First-principles data

At the DFT (r2SCAN) level, rhodium niobium oxide (RhNbO4) in No. 12 shows an energy of formation of -2.0 eV/atom. According to DFT (r2SCAN), the (11-20) surface of tantalum cobalt silicide (Ta2Co3Si) in No. 194 has a work function of 4.4 eV. At the r2SCAN, from the optical spectrum level, yttrium germanide (YGe3) in No. 63 shows a plasma energy of the free electrons of 5.25 eV. According to r2SCAN, intrinsic part, bands filled at 300 K, AuGeTe in No. 29 has a spin Hall conductivity in r2SCAN of 32 ħ/e S/cm and a spin Hall conductivity in r2SCAN with the spin along its own flow of 63 ħ/e S/cm. According to r2SCAN with spin-orbit coupling, Ag2HgGeO4 in Fmm2 has a separation of the Weyl points nearest the Fermi level by r2SCAN of 0.00 Å⁻¹. At the DFT (r2SCAN) level, Be2SnSiSb4 in I-4 shows a volume of 26 Å³/atom. At the r2SCAN, for the best-conducting or the mean polarisation level, intermetallic LaGaBi2 in No. 191 shows an energy of the lowest plasmon for the best-conducting or the mean polarisation of 13.91 eV. At the DFT (r2SCAN) level, the (107) surface of intermetallic Mn4Fe2Ga3 in No. 139 shows a surface energy of 1.4 J/m2. At the hybrid DFT (HSE06) level, indium hafnium oxide (In2HfO5) in No. 62 shows a computed least direct gap of 3.17 eV and a computed band gap with spin-orbit coupling of 3.12 eV. At the r2SCAN+rVV10 level, magnesium mercury selenide (MgHgSe2) in No. 122 (temperature: 300) shows a lattice thermal conductivity along c at 300 K by the Boltzmann equation in r2SCAN of 0.74 W/(m K). At the hybrid DFT (HSE06) level, hexagonal dysprosium indate (remark: 4f moments left out) shows a net moment of 0.0 μB/atom. According to DFT (r2SCAN), barium zirconium sulfide (BaZr4S8) in No. 166 has a width of the clear window above the lowest plasmon of 0.93 eV, a width of the hyperbolic range of photon energy of 0.95 eV, a chroma C* of 15, a lightness L* of 55, a redness a* of -4 and a yellowness b* of -14. At the phonons alone in PBEsol, at 300 K level, aluminum diboride in No. 191 shows a mean free path of electrons at 300 K of 29.0 nm. At the hybrid DFT (HSE06) level, YGaTeO6 in No. 163 shows a computed band gap of 5.3 eV. According to hybrid DFT (HSE06), Tl2TiO3 in Pnma has a computed least direct gap of 2.86 eV. At the r2SCAN+rVV10 level, La3Sn in Pm-3m (remark: the magnetic order is undecided) shows a largest atomic moment of 0.13 μB, a magnetisation of 0.06 T, a size of the spin polarisation at Fermi level of 8 % and a lead of parallel spins over the best other order of 1 meV per magnetic atom. According to DFT (r2SCAN), the (312) surface of Pd5GeSb in No. 123 has a work function of 4.6 eV. At the DFT (r2SCAN) level, iridium germanide (Ir3Ge2) in No. 63 shows an energy of formation of -0.2 eV/atom. At the r2SCAN+rVV10 level, the (001) surface of Zr2CuSb3 in P21/m shows a work function of 4.6 eV. At the r2SCAN+DMFT at 600 K with no U on the anions level, lithium vanadium oxide (LiV2O5) in No. 31 shows a photon energy at which an insulator's absorption reaches 5 per μm by DMFT of 1.0 eV, a solar absorptance of a 200 nm film by DMFT of 52.8 %, an absorption coefficient at 633 nm by DMFT of 3.6 per μm and a reflectance at 633 nm by DMFT of 13 %. At the Meep, on r2SCAN level, intermetallic Fe5Ir3 in No. 166 shows a wire-grid extinction ratio at 365 nm of 32.5 dB and a wire-grid transmittance at 365 nm of 68 %. According to r2SCAN+rVV10, the (105) surface of intermetallic Pt4Au5 in No. 139 has a surface energy of 1.7 J/m2. According to strained cells' levels (r2SCAN, without spin-orbit coupling), AgZn2InS4 in I-42m has an electrons' deformation potential of 5.2 eV. According to DFT (r2SCAN), cobalt manganese oxide (Co2Mn3O8) in No. 31 has a largest atomic moment of 2.49 μB, a magnetisation of 0.27 T and a lead of parallel spins over the best other order of -93 meV per magnetic atom.